First-principles data

compound & system & method & remark & ⁶⁷Zn NMR quadrupolar coupling parameter C_Q [MHz] \\
\hline
amorphous 3:1:1 indium-gallium-zinc oxide & Zn atom (bonded to 5 O at 1.94 to 2.15 Å), sample 8, generated by quenching, no defect introduced & r²SCAN with semicore states & such values missed their lab check; a learned potential made the glass & 17.7 \\